First-principles data

LiAlSi (P4/nmm); PBEsol (remark: doubtful); free-carrier plasma energy in the c direction 1.145 eV